Simulation summary

the gas-phase dissociative ionization e⁻ + C2F5CH=CH2 → CF3CFCHCH2 + F⁺ + 2 e⁻, parent molecule: 3,3,4,4,4-pentafluoro-1-butene by PBE0-D3(BJ)//ωB97X-D3(BJ) => thermochemical threshold energy at 0 K 21.62 eV
gas-phase ion-pair formation e⁻ + Nb(NtBu) → Nb⁻ + NtBu⁺ (rearranged) + e⁻ by PBE0-D3(BJ)//ωB97X-D3(BJ) (remark: not checked against measurements; an atom's spin-orbit lowering may be too small) => thermochemical threshold energy at 0 K 10.52 eV
gas-phase dissociative ionization e⁻ + HfCpMe3 → HfCpMe2 + CH3⁺ + 2 e⁻ by ωB97M-V//ωB97X-D3(BJ) (remark: not checked against measurements) => thermochemical threshold energy at 0 K 13.16 eV
gas-phase dissociative ionization e⁻ + BMe2(NH2) → BMe(NH2) + CH3⁺ + 2 e⁻ by CCSD(T)//ωB97X-D3(BJ) (remark: not checked against measurements) => thermochemical threshold energy at 0 K 14.22 eV
gas-phase dissociative ionization e⁻ + ZnCl2(py) → ZnCl2 + pyridine⁺ + 2 e⁻, py: pyridine by PBE0-D3(BJ)//ωB97X-D3(BJ) (remark: not checked against measurements) => thermochemical threshold energy at 0 K 10.05 eV
gas-phase electron-impact ion-pair formation C2F6 + e⁻ → CF3⁺ + CF3⁻ + e⁻, parent molecule: hexafluoroethane by r2SCAN-D4//ωB97X-D3(BJ) (remark: not checked against measurements) => thermochemical threshold energy at 0 K 11.40 eV
the gas-phase dissociative ionization e⁻ + TeH → Te⁺ + H + 2 e⁻ by B2GP-PLYP-D3(BJ)//ωB97X-D3(BJ) (remark: not checked against measurements) => thermochemical threshold energy at 0 K 11.53 eV
gas-phase dissociative ionization e⁻ + CoCp(C2H4) → Co(C2H4)⁺ + Cp + 2 e⁻ by PBE0-D3(BJ)//ωB97X-D3(BJ) (remark: not checked against measurements) => thermochemical threshold energy at 0 K 10.03 eV
the gas-phase dissociative ionization e⁻ + CoO(OH)2 → Co(OH)2⁺ + O + 2 e⁻ by B2GP-PLYP-D3(BJ)//ωB97X-D3(BJ) (remark: not checked against measurements) => thermochemical threshold energy at 0 K 11.03 eV
process TeCl(NCO)(g) + e⁻ → Te(NCO)(g) + Cl⁺(g) + 2e⁻ by ωB97M-V//ωB97X-D3(BJ) (remark: not checked against measurements) => thermochemical threshold energy at 0 K 15.51 eV
process HfF4(AsH3)(g) + e⁻ → HfF3(AsH3)(g) + F⁺(g) + 2e⁻ by r2SCAN-D4//ωB97X-D3(BJ) (remark: not checked against measurements) => thermochemical threshold energy at 0 K 24.45 eV
gas-phase dissociative ionization e⁻ + Nb(NtBu)Br → NbBr + NtBu⁺ (rearranged) + 2 e⁻ by ωB97M-V//ωB97X-D3(BJ) (remark: not checked against measurements) => thermochemical threshold energy at 0 K 11.31 eV
gas-phase dissociative electron attachment e⁻ + GeEt2Cl2 → GeEtCl2 + C2H5⁻ by PBE0-D3(BJ)//ωB97X-D3(BJ) (remark: not checked against measurements) => thermochemical threshold energy at 0 K 3.48 eV
gas-phase dissociative ionization e⁻ + Si(allyl)H3 → Si(allyl)H2 + H⁺ + 2 e⁻ by ωB97M-V//ωB97X-D3(BJ) (remark: not checked against measurements) => thermochemical threshold energy at 0 K 17.38 eV
dissociative electron capture by gaseous GeHCl2 to give GeHCl + Cl⁻ by PBE0-D3(BJ)//ωB97X-D3(BJ) (remark: not checked against measurements) => thermochemical threshold energy at 0 K -0.83 eV
the gas-phase ion-pair formation e⁻ + GeMe(NH2) → GeMe⁺ + NH2⁻ + e⁻ by r2SCAN-D4//ωB97X-D3(BJ) (remark: not checked against measurements) => thermochemical threshold energy at 0 K 10.24 eV